DFT results

r²SCAN on HSE06 geometries gives a complex of Y substituting for Al and N substituting for O (Y_Al–N_O) in corundum (Al2O3) (charge 0, spin 1/2, about C1 symmetry, nucleus: O with 3 Al at 1.81 to 1.96 Å and 1 Y at 2.06 Å, 4.22 Å from the atom with the most spin) (remark: in a test radical the isotropic part was over 25% off the all-electron value) an a_iso(¹⁷O) of -4.83 MHz and an A_dip(¹⁷O) (A∥ = A_iso + 2A_dip) of -3.21 MHz. r²SCAN+rVV10 on rev-vdW-DF2 geometries gives an ordered monolayer of the amine C10H6F17N (R-NH2 → RNH2*, R = 1H,1H,2H,2H-perfluorodecyl) on bare CoSi2(111), ending in a Si-Co-Si trilayer (grafting density 3.28 molecules/nm², 2 per simulation cell) (remark: not checked against measurements) a ΔE_rxn per molecule (vs uncoated surface + gas, negative if favourable) of -1.73 eV and a Φ_bare of 5.34 eV. one-shot HSE06 on r²SCAN+rVV10 orbitals and geometries predicts that a vacuum-separated Hf0.5Zr0.5O2 (100) slab containing 8 cation planes and constructed from the tetragonal structure (space group P42/nmc) (indices defined for lattice constants 3.6, 3.6, 5.2 Å, hafnium and zirconium occupying alternate planes, double-sided adsorption with 3 NH3 per side in a 37 Å² cell) (remark: not checked against measurements; some molecules are loosely bound and turn easily; sensitive to the arrangement of H; the k-mesh can miss a band edge) has an ionization energy averaged over both surfaces of 5.56 eV, an electron affinity referenced to the mean vacuum level of the two surfaces of 0.70 eV and a calculated energy gap (counting any surface states) of 4.86 eV. ωB97M-V/C-PCM//B3LYP-D4 gives the aqueous reaction CH3C(O)OOH + Ge(GeH3)3(OGeH3) → CH3COOH + Ge(GeH3)2(OGeH3)2 (undissociated molecules at 1 mol/L in pure water, no explicit solvent) (remark: checked against only a few measurements) a ΔG_rxn at 25 °C of -363.2 kJ mol⁻¹. PBEsol on rescaled r²SCAN geometries predicts that H trapped at a vacancy of Si in CoSi [P213] (H next to 3 Co, including the vacancy's formation, H taken from H2 gas, removed Si referred to the pure element) (remark: not checked against measurements) has a heat of solution without zero-point correction of 2.40 eV and a heat of solution with the ZPE correction calculated in r2SCAN of 2.47 eV. HSE06 predicts that Co at a substitutional site (Co_Ge) in α-Ge (at the measured lattice, charge 0, spin 1/2, about C3v symmetry, nucleus: Ge with 1 Co at 2.38 Å and 3 Ge at 2.44 to 2.47 Å, 2.38 Å from the atom with the most spin, mean of 3 alike) (remark: may be spin-contaminated) has a spin density integrated over the atom's Voronoi cell of -0.120 electrons, an integrated s spin density inside the atomic PAW sphere of -0.005 electrons, an atomic p spin population ρp (PAW sphere) of -0.091 electrons and a d-projected spin magnetization within the atom's PAW sphere of 0.001 electrons. HISS predicts that Ag substituting for In (Ag_In) in bixbyite In2O3 [Ia-3] (at the In site with 6 O neighbors (average distance 2.18 Å), spin moment 0 μB in the +2 charge state and 1 μB in the +1 charge state) (remark: a lower electronic state was found; such barriers missed their lab check, and real ones can be far lower) has a Marcus barrier for electron capture in charge state +2 of 0.71 eV. RPBE gives an ordered substitutional alloy with C occupying 1/8 of the Al sites in AlN [P6_3mc] (Al7CN8 on the wurtzite lattice, uncharged Cm cell, tensile loading in the [0001] direction, other stresses held at zero) (remark: the cell distorts with no load, and only one orientation of that was followed) a true tensile stress σ at ε = 10.8% of 25.6 GPa, a true tensile stress σ at ε = 11.2% of 25.6 GPa, a true tensile stress σ at ε = 11.6% of 25.2 GPa, a true tensile stress σ at ε = 11.9% of 24.5 GPa and a true tensile stress σ at ε = 12.5% of 19.7 GPa. r²SCAN with semicore states predicts that a Ga atom (bonded to 4 O at 1.81 to 1.93 Å) in amorphous InGaO_x (In/Ga = 1/2) (undefected host, quenched structure no. 8) (remark: such values missed their lab check; a learned potential made the glass) has a ⁷¹Ga C_Q of -28.6 MHz. HSE06 predicts that Ir substituting for Zr (Ir_Zr) in monoclinic ZrO2 [P2_1/c] (charge +1, spin 1, about C1 symmetry, nucleus: O with 1 Ir at 1.98 Å and 3 Zr at 2.22 to 2.39 Å, 1.98 Å from the atom with the most spin) (remark: the ground state is unsure) has an a_iso(¹⁷O) of -6.90 MHz, an A_dip(¹⁷O) (A∥ = A_iso + 2A_dip) of 6.53 MHz, a ¹⁷O CQ of -4.10 MHz, a quadrupole asymmetry parameter of 0.06, a spin density integrated over the atom's Voronoi cell of 0.142 electrons and an integrated s spin density inside the atomic PAW sphere of 0.002 electrons. optB88-vdW//rev-vdW-DF2 gives the reaction Ru(C2H5)Cp(CO)2* → Ru(C2H5)(CO)2* + (Cp)* on Ru(0001) precovered with 5.0 C2H5 per nm² (surface cell area 1.59 nm²) (remark: the same calculation in rev-vdW-DF2 missed its lab check on clean surfaces' barriers; the layer rearranges into a higher form than its reference, and a lower one may exist; the search may have missed a lower arrangement of the layer; only an estimate, as no saddle converged; it binds differently on the clean surface; the clean surface's value is doubtful) a TS energy shift, covered minus clean surface, gas-referenced of 2.62 eV. r²SCAN gives B on Mg's site next to Na on Mg's site in MgO [Fm-3m] (charge 0, atom: O with 1 B at 1.40 Å, 3 Mg at 2.14 to 2.25 Å and 1 Na at 2.24 Å, 1.4 Å from the defect) an O Bader charge q (ground state) of -1.66 e and a change in O Bader charge relative to the perfect crystal of 0.01 e. ωB97M-V//ωB97X-D3(BJ) predicts that gaseous TeCl(OtBu) (name: (tert-butoxo)chlorotellurium) (remark: not checked against measurements) has a vertical ionization potential of 8.26 eV, an IP_ad of 8.09 eV, an electron affinity (vertical) of 0.31 eV, an EA_ad of 1.94 eV and an anion VDE of 3.35 eV. r²SCAN+rVV10//rev-vdW-DF2 gives the decomposition of chemisorbed or physisorbed CH3N(CH)CH2 to surface-bound CH3N(CH)CH and H on Al/Ru-terminated RuAl(110) (remark: not checked against measurements; the slab's lower magnetic state isn't used) a ΔE of reaction with adsorbates at infinite separation of -0.58 eV. B3LYP-D4/C-PCM gives the first transition state in the aqueous cleavage of the Si-H bond of Si(SiH3)F2-H (a cluster model of silicon) by NH2O⁻ (3 further explicit waters, etchant at 1 mol/L, associative path; at this point: Si-O forms and H transfer) a distance between the central Si and the leaving H of 1.487 Å, a magnitude of the imaginary wavenumber of 656 cm^-1, a forming Si–O bond distance of 2.596 Å and a forming bond–leaving group bond angle of 179 deg. LAK predicts that interstitial O in a stack of amorphous HfO2 and amorphous SiO2 between TiN(001) electrodes with 1.7 more O per nm² (9.4 Å from the electrode's outer plane at interface 1 (with the amorphous HfO2) and 2.8 Å from the boundary between the oxides, in the amorphous HfO2, 8.6×10¹³ per cm²) (remark: one site in one model; includes another atom's leaving its site) has a number of electrons donated to the metal gate by the defect, Bader partitioning of -0.96 and a QTAIM atomic charge of O of -1.39 e.